{"formula": "(101)-oriented alpha-cristobalite SiO2 with 4.9 Q3 Si-OH surface sites per nm²", "case": "band of the Si-O stretch of OH bonded to Si (mixed with the bend of OH bonded to Si; motion of the slab's own bonds; 9 modes per cell) at the reacting site before the step O-SiMe3* + AlCl3 → O-AlCl2* + SiMe3Cl (earlier: SiMe3(NMe2) binds at O-H and loses NMe2 as HNMe2), 1.6 nm² surface cell", "xc": "rev-vdW-DF2", "bond length averaged over the stretching bonds [angstrom]": 1.645}